inward migration of hydrogen at the Al/Ni-terminated (110) surface of NiAl, H coverage 10.0 nm⁻² (7 per cell), least strongly bound atom, lowest-energy adsorption site → lowest-energy subsurface site (depth ≤ 2.15 Å), others stay on the surface; rev-vdW-DF2 (remark: not checked against measurements); overall barrier (without zero-point energy) 1.02 eV; zero-point correction to the barrier 0 eV; rate prefactor (300 °C) 7.9e+12 s⁻¹
second transition state in the aqueous cleavage of the Si-N bond of Si(NHSiH3)2F-NHSiH3 (a cluster model of silicon nitride) by HF with H3PO4, 3 further explicit waters, etchant at 1 mol/L, its parts already together, associative path; at this point: 2 H transfers; B3LYP-D4/C-PCM; Si-N distance (bond to the leaving group) 1.856 Å; magnitude of the imaginary frequency 922 cm-1
native oxide of Co metal (wurtzite CoO(0001) model, 5.7 bridging OH groups per nm²), tetrakis(ethylmethylamido)hafnium adsorbed, 1.40 nm² supercell; r2SCAN+rVV10 (remark: includes a rearrangement of the surface); change in the cell's dipole moment on adsorption (positive if its positive end points outward) 0.11 e Å; zero-point correction to the adsorption energy 0.16 eV; harmonic entropy of adsorption (250 °C, 1 bar) -308 J/(mol K)
the gas-phase reaction As(CF3)3 → As(CF3)2 + CF3; a collision-limit estimate on PBE0-D3(BJ) (remark: not checked against measurements); log10 of an upper bound on the high-pressure rate constant in s⁻¹ (200 °C) -6.4; log10 of an upper bound on the high-pressure rate constant in s⁻¹ (300 °C) -1.8; log10 of an upper bound on the high-pressure rate constant in s⁻¹ (400 °C) 1.5
rock salt TiN, migration of the Pd_Ti–V_Ti pair, path: the lowest for long-range travel; GGA-PBEsol (remark: a rival form or path lies close; not checked against measurements); migration barrier at a hydrostatic volume change of -1.5% 3.163 eV; migration barrier at a hydrostatic volume change of +1.5% 2.875 eV; migration barrier at +2% biaxial strain in the (001) plane in the most favourable orientation 2.661 eV
the gas-phase ion-pair formation e⁻ + Se(OH)(OEt) → Se(OH)⁻ + OEt⁺ (rearranged) + e⁻; ωB97M-V//ωB97X-D3(BJ) (remark: not checked against measurements); thermochemical threshold energy at 0 K 6.92 eV
amorphous oxide with a metal composition of In:Ga:Zn = 2:1:2, O atom (bonded to 2 In and 1 Zn; 3.95 Å from the defect) at an O vacancy holding two H (charge +2; as one H on metal and a hydroxyl; the missing O was bonded to 1 In, 1 Ga and 2 Zn; nearest metals Zn at 1.8 Å, Zn at 2.0 Å, Ga at 2.2 Å, In at 2.9 Å and Zn at 3.3 Å); HSE06 on r2SCAN geometries (remark: such values missed their lab check; a learned potential made the glass); quadrupole coupling C_Q of ¹⁷O 4.44 MHz
substitutional F at the O site in a-InGaZnO with In:Ga:Zn = 2:1:3, site: O, original bond lengths: O–Zn 1.98 and 2.02 Å, O–In 2.07 and 2.23 Å; HSE (remark: a learned potential made the glass; not checked against measurements; one site in one model); reaction energy of filling the O vacancy (negative if favourable) (from ½F2, charge 0 when empty and +1 when filled, Fermi level at the conduction band minimum) -4.10 eV; reaction energy of filling the O vacancy (negative if favourable) (from ½F2, charge +2 when empty and +1 when filled, Fermi level at the conduction band minimum) -5.32 eV
wurtzite ZnO in P63mc, Mg on Zn's site next to interstitial H, charge +1, Cs symmetry, local vibrational mode: the 7th highest of 7 found about its light atoms, in a phonon gap; r²SCAN (remark: its lab check passed, but had no case like this); harmonic wavenumber 303 cm-1; harmonic wavenumber (²⁶Mg in place of ²⁴Mg at the defect's Mg) 299 cm-1
a-SiO2 with a surface OH coverage of 4.1 per nm², reaction Mo(cht)(CO)3 → Mo(cht)(CO)2* + CO (Mo(cht)(CO)3 = tricarbonyl(cycloheptatriene)molybdenum) at a full inhibitor layer of (dimethylamino)trimethylsilane (bound by SiMe3(NMe2) + H* → SiC3H9* + C2H7N; 2.8 per nm²), 1.45 nm² supercell; rev-vdW-DF2//r2SCAN+rVV10 (remark: not checked against measurements; a spectator ligand has slipped on or left its metal; one patch of a glass that a learned potential made; the slab has a lower form); reaction energy (from the separated reactants to the adsorbed products) 2.47 eV
P overlayer of adatoms on Si-terminated CoSi2(111), surface cell area 1.12 nm²; rev-vdW-DF2 (remark: not checked against measurements); mean formation energy per adsorbate (16.1 per nm², against PH3(g) and H2(g)) -0.49 eV
InGaZnO4 in #10, N substituting for O neighboring N substituting for O, Ga and Zn ordered in rows, charge +3, spin 1/2, on the O site with 2 Ga and 2 Zn at a mean 1.99 Å and the O site with 1 Ga and 3 In at a mean 2.15 Å, about Cs symmetry, nucleus: Zn with 3 O at 1.92 to 1.94 Å, 3.22 Å from the atom with the most spin, mean of 2 alike; DD-PBE0 on HSE06 geometries; quadrupole coupling eQVzz/h of ⁶⁷Zn 47.5 MHz; net spin on the atom (in its Voronoi cell) 0.016 electrons
Gd/F co-substituted polar orthorhombic Hf0.5Zr0.5O2, Gd at 6.25% of the cation sublattice and F at 3.12% of the anion sublattice, zero stress, single Hf15Zr15Gd2O62F2 SQS cell, homogeneous polarization switching with polar and spacer layers interchanged; DFT-LDA (remark: not checked against measurements); switching barrier 67.5 meV per formula unit; energy of the reversed state relative to the start, with the dopants left in place 37.4 meV per formula unit; spontaneous polarization (half the charge switched along c) 53.5 μC/cm²
the third transition state in the aqueous cleavage of the Ti-N bond of Ti(NH2)3-NHTi(NH2)3 (a cluster model of a nitrogen-rich nitride of Ti) by H2O2 (keeping its O-O bond), 3 further explicit waters, etchant at 1 mol/L, a path on which the metal first binds the new group; at this point: Ti-N breaks; B3LYP-D4/C-PCM; Ti-N distance (bond to the leaving group) 2.787 Å; magnitude of the imaginary frequency 121 cm-1
Si2Cl6 on Si(100)-(2×1) with each dimer atom capped by a single H, 0.85 intact molecules per nm²; RPBE-D3//r2SCAN+rVV10 (remark: not checked against measurements); adsorption energy (negative if bound) -0.43 eV
amorphous oxide with a metal composition of In:Ga:Zn = 1:1:2, 10 O atoms (those within 4 Å of the defect) at an O vacancy (charge +2; the missing O was bonded to 2 In and 1 Ga; nearest metals In at 2.2 Å, Ga at 2.5 Å, In at 2.5 Å, Zn at 3.4 Å and In at 3.9 Å); r²SCAN (remark: not checked against measurements; a learned potential made the glass; includes a lasting rearrangement of the glass; without the cell's charged background, about 0.2 eV higher per unit of positive charge); mean initial-state O 1s binding-energy shift (relative to the same atoms without the defect) 0.13 eV
gas-phase reaction CoCp(CO) + Si(OH)2(OSiH3)2 → CoH(OSi(OH)(OSiH3)2)Cp(CO), second reactant: a molecular model of a geminal silanol; surface modeled: silica; r2SCAN-D4//ωB97X-D3(BJ) (remark: not checked against measurements); activation enthalpy at 298 K (from separated reactants, singlet path) 29.2 kJ/mol
wurtzite AlN, P substituting for N, charge 0, atom: P with 4 Al at 2.18 to 2.22 Å, part of the defect; r2SCAN ΔSCF (remark: such values missed their lab check, which had only other elements); core-level P 2p binding-energy shift (relative to P on Al's site at charge +2) -7.59 eV; initial-state part of the P 2p shift (relative to P on Al's site at charge +2) -7.31 eV; final-state (screening) part of the P 2p shift (relative to P on Al's site at charge +2) -0.28 eV
CaZn2 in #74, r2SCAN-relaxed structure, a < b < c; LAK; product ρλ of resistivity and mean free path (constant mean free path, along a) 13.9 ×10⁻¹⁶ Ω m²; product ρλ of resistivity and mean free path (constant mean free path, along b) 16.7 ×10⁻¹⁶ Ω m²; product ρλ of resistivity and mean free path (constant mean free path, along c) 14.9 ×10⁻¹⁶ Ω m²; product ρλ of resistivity and mean free path (constant mean free path, from the conductivity's mean over directions) 15.0 ×10⁻¹⁶ Ω m²
Si2N2O in Cmc21, N on O's site next to a vacancy of O, charge +1, Cs symmetry, local vibrational mode: the 2nd highest of 2, in a phonon gap; r²SCAN (remark: its lab check passed, but had no case like this; the structure may be metastable in r2SCAN; may lie within the host's longitudinal optical band); isotope shift of the harmonic wavenumber (¹⁵N in place of ¹⁴N at the defect's N) -3.0 cm-1
tetragonal (P42/nmc) ZrO2 with Ti on 6.25% of the cation sites, clamped to the polar phase's (111) plane at +2% biaxial strain, in its own lowest orientation, one quasi-random Zr30Ti2O64 cell; r²SCAN (remark: not checked against measurements); shortest edge of the pseudocubic cell 5.093 Å; middle edge of the pseudocubic cell 5.115 Å; longest edge of the pseudocubic cell 5.276 Å
gaseous IrF3(NH2), name: amidotrifluoroiridium; binary-encounter-Bethe (BEB) theory on Hartree-Fock orbitals with an ωB97M-V threshold (remark: not checked against measurements; its ionization threshold is unsure; Hartree-Fock's electronic state may differ from DFT's); total electron-impact ionization cross section at 12 eV 0.0646 Å²; total electron-impact ionization cross section at 15 eV 0.349 Å²; total electron-impact ionization cross section at 20 eV 1.52 Å²; total electron-impact ionization cross section at 30 eV 4.46 Å²; total electron-impact ionization cross section at 50 eV 7.57 Å²; total electron-impact ionization cross section at 70 eV 8.82 Å²
β-Si3N4(0001) with 6.0 OH/nm² and 6.0 NH/nm², reaction N-H* + RuCp2 → N-Ru(C5H5)* + CpH (RuCp2 = bis(cyclopentadienyl)ruthenium), at a gas pressure of 10 Pa, in a 1.50 nm² simulation cell; transition-state theory on rev-vdW-DF2//r2SCAN+rVV10 (remark: this method missed its lab check on sticking probabilities; a higher saddle may lie on the way; a lower path may exist; a structure isn't fully relaxed; the slab has a lower form; with estimated vibrations); log10 of the net rate per site in s⁻¹, ignoring competing reactions (150 °C) -27.0; log10 of the net rate per site in s⁻¹, ignoring competing reactions (250 °C) -21.9; log10 of the net rate per site in s⁻¹, ignoring competing reactions (350 °C) -18.4; log10 of the net rate per site in s⁻¹, ignoring competing reactions (450 °C) -15.8
CH3N(CH)CH2(ads) on RuAl(100) with Al termination; optB88-vdW//rev-vdW-DF2 (remark: the same calculation in rev-vdW-DF2 missed its lab check); formation energy (against CH4(g), NH3(g) and H2(g)) 2.84 eV